DFT results

[r2SCAN meta-GGA] HoGeSi (space group Cmcm, orthorhombic), neutral vacancy on the Si sublattice (VSi), Si-rich growth conditions: E_form = 1.45 eV
[r2SCAN meta-GGA] Zr8O2N3 (space group R-3m, rhombohedral), neutral vacancy on the N sublattice (VN), N-rich growth conditions: E_form = 3.41 eV
[r2SCAN+rVV10] Ag2HgGeTe4 (space group I-42m), neutral Te vacancy, Te-rich: E_form = 1.50 eV
[r2SCAN meta-GGA] arsenopyrite-type OsAsS, neutral vacancy on the As sublattice (VAs), As-rich growth conditions: E_form = 3.96 eV
[r2SCAN+rVV10] Bi2Au2Ca3 (space group Immm, orthorhombic), neutral vacancy on the Bi sublattice (VBi), Bi-rich growth conditions: E_form = 0.81 eV
[r2SCAN meta-GGA] Al5Co2Ta (space group I4/mmm, tetragonal), neutral vacancy on the Co sublattice (VCo), Co-rich growth conditions: E_form = 1.24 eV
[r2SCAN meta-GGA] Fe2Co2Al (space group R-3m), neutral Co vacancy, Co-rich: E_form = 1.80 eV
[r2SCAN+rVV10] AgCuAl2Te4 (space group I-4), neutral Cu vacancy, Cu-rich: E_form = 0.27 eV
[r2SCAN+rVV10] Mg2MnF6 (space group P42/mnm), neutral Mn vacancy, Mn-rich: E_form = 5.00 eV
[r2SCAN+rVV10] Zn2Pd2Ba (space group Fddd, orthorhombic), neutral vacancy on the Ba sublattice (VBa), Ba-rich growth conditions: E_form = 3.26 eV
[r2SCAN meta-GGA] NiCoSi (space group Pnma, orthorhombic), neutral vacancy on the Co sublattice (VCo), Co-rich growth conditions: E_form = 0.93 eV
[r2SCAN+rVV10] ordered Ga0.875Al0.125Sb (space group F-43m, cubic), neutral vacancy on the Al sublattice (VAl), Al-rich growth conditions: E_form = 2.21 eV